{"compound": "Be2CdS2Se", "space_group": "#160", "method": "r2SCAN-L", "formation energy from the elements [eV per atom]": -0.8}
{"compound": "In2S (diindium sulfide)", "space_group": "#12", "method": "DFT (PBEsol)", "formation energy from the elements [eV per atom]": -0.3}
{"compound": "ordered GaTe0.5Se0.5", "space_group": "#186", "system": "(0001) biaxial strain, ε = +0.8%", "method": "PET-OMat-S+D3(BJ) (machine-learned potential)", "V/N [Å³ per atom]": 28}
{"compound": "Ta2MoAs6", "space_group": "C222", "method": "DFT (PBEsol)", "density of states N(E) averaged over approximately EF ± 0.2 eV [states/eV per atom]": 0.449}
{"compound": "Ga2In4Se5S", "space_group": "#156", "system": "ε_[1-100] = -2.4%, uniaxial", "method": "PET-MAD-S 1.6+D3(BJ) (machine-learned potential)", "energy difference ΔE with respect to the unstrained lattice [meV/atom]": 3.334, "uniaxial stress (tension positive) [GPa]": -1.656}
{"compound": "SnZn2SSe2", "space_group": "#44", "method": "DFT (PBEsol)", "remark": "without LO-TO splitting", "highest Γ-point phonon frequency [cm⁻¹]": 210}
{"compound": "4Hb-TaS2", "space_group": "P63/mmc", "system": "+1.5% biaxial strain in the (0001) plane", "method": "vdW-DF3-opt1", "density of states N(E) averaged over approximately EF ± 0.4 eV [states/eV per atom]": 0.546, "energy difference ΔE with respect to the unstrained lattice [meV/atom]": 6.166, "avg. in-plane stress (+ = tension) [GPa]": 3.506}
{"compound": "Ni3GeTe4", "space_group": "#121", "method": "DFT (PBEsol)", "V/N [Å³ per atom]": 24}
{"compound": "MoAg2Br6", "space_group": "#148", "system": "ε_[11-20] = -0.5%, uniaxial", "method": "HSE06 hybrid DFT", "net spin moment [μ_B/atom]": 0.2}
{"compound": "Pd5Pt2Fe2Mn", "space_group": "#99", "system": "(001) biaxial strain, ε = -2.4%", "method": "SevenNet-0 (machine-learned potential)", "energy difference ΔE with respect to the unstrained lattice [meV/atom]": 5.929, "avg. in-plane stress (+ = tension) [GPa]": -3.074}
{"compound": "AgCN (silver(I) cyanide)", "space_group": "#160", "system": "(11-20) biaxial strain, ε∥ = +1%, ε⊥ = 0", "method": "mTASK", "electron effective mass [m_e]": 0.75}
{"compound": "magnesium aluminium oxide spinel", "system": "(110) biaxial strain, ε = -0.5%", "method": "SCAN", "electron effective mass [m_e]": 0.39}
{"compound": "C48H20Cl4", "space_group": "#2", "system": "4 GPa", "method": "rev-vdW-DF2", "calculated minimum direct band gap [eV]": 1.959}
{"compound": "Pt6CaB2", "space_group": "#191", "system": "1.5 GPa", "method": "r2SCAN meta-GGA", "volume change [%]": -0.814}
{"compound": "La4PS7", "space_group": "#115", "method": "SevenNet-0 (machine-learned potential)", "remark": "without LO-TO splitting", "highest Γ-point phonon frequency [cm⁻¹]": 242}
{"compound": "ordered Hf0.8Zr0.2S1.6Te0.4", "space_group": "#156", "method": "optB86b-vdW", "calculated VBM–CBM gap [eV]": 0.0}